DFT results

| Compound | Space group | System | Functional | Result |
|---|---|---|---|---|
| Ba7Sr16MgFe16N32 | Pm | - | r2SCAN meta-GGA | theoretical bandgap 0.49 eV |
| zirconium palladium phosphide (Zr₃Pd₄P₃) | Pnma, no. 62 | (401) face | r2SCAN meta-GGA | γ_surf 1.76 J/m2 |